Calculated properties

crystal & space group & case & functional & remark & result \\
\hline
cubic ScWC2 & Fd-3m & (100) slab & RPBE & - & energy of hydrogen adsorption with the revised Perdew–Burke–Ernzerhof (RPBE) functional -0.37 eV \\
rhombohedral Ti2Co5Al3 & R-3m & (10-110) slab & RPBE & - & energy of hydrogen adsorption with the revised Perdew–Burke–Ernzerhof (RPBE) functional -0.55 eV; energy of nitrogen adsorption with the revised Perdew–Burke–Ernzerhof (RPBE) functional -1.58 eV; RPBE adsorption energy difference E_ads(H) − E_ads(N) 1.03 eV \\
Cu4ZnAl & Amm2 & slab: large & RPBE & - & energy of hydrogen adsorption with the revised Perdew–Burke–Ernzerhof (RPBE) functional 0.03 eV \\
orthorhombic Pt4Cu2ZnAl & Cmmm & - & RPBE & - & energy of hydrogen adsorption with the revised Perdew–Burke–Ernzerhof (RPBE) functional -0.49 eV; OH adsorption energy (RPBE) -0.02 eV; energy of adsorption of H minus that of OH using the Hammer–Hansen–Nørskov revised PBE (RPBE) functional -0.47 eV \\
monoclinic Mg2Ti18Al4C15 & C2/m & (001) slab, slab: large & RPBE & - & energy of hydrogen adsorption with the revised Perdew–Burke–Ernzerhof (RPBE) functional -0.50 eV; energy of nitrogen adsorption with the revised Perdew–Burke–Ernzerhof (RPBE) functional -1.03 eV; RPBE adsorption energy difference E_ads(H) − E_ads(N) 0.53 eV \\
PtAg3 & Pm-3m & (111) surface & RPBE & - & energy of hydrogen adsorption with the revised Perdew–Burke–Ernzerhof (RPBE) functional -0.25 eV \\
Lu2C & R-3m & (10-14) surface & RPBE & - & energy of hydrogen adsorption with the revised Perdew–Burke–Ernzerhof (RPBE) functional -0.72 eV \\
tetragonal Ni2Rh2Ga3Sn2 & P4/nmm & (001) slab, slab: large & RPBE & - & energy of hydrogen adsorption with the revised Perdew–Burke–Ernzerhof (RPBE) functional 0.43 eV \\
Na2Zr6O6N3 & P-31m & (0001) surface, slab: large & RPBE & - & energy of hydrogen adsorption with the revised Perdew–Burke–Ernzerhof (RPBE) functional -0.28 eV \\
monoclinic Bi3Se2S2 & C2/m & (111) slab & RPBE & relaxed again to a c axis 7% longer than its try's & energy of hydrogen adsorption with the revised Perdew–Burke–Ernzerhof (RPBE) functional 0.03 eV; OH adsorption energy (RPBE) -0.22 eV; energy of adsorption of H minus that of OH using the Hammer–Hansen–Nørskov revised PBE (RPBE) functional 0.26 eV \\
orthorhombic V3O2(BO3) & P21212 & (001) slab & RPBE & - & energy of hydrogen adsorption with the revised Perdew–Burke–Ernzerhof (RPBE) functional -0.71 eV \\
orthorhombic Co4GeB & Pnma & (001) slab & RPBE & - & energy of hydrogen adsorption with the revised Perdew–Burke–Ernzerhof (RPBE) functional -0.47 eV; OH adsorption energy (RPBE) -0.21 eV; energy of adsorption of H minus that of OH using the Hammer–Hansen–Nørskov revised PBE (RPBE) functional -0.25 eV \\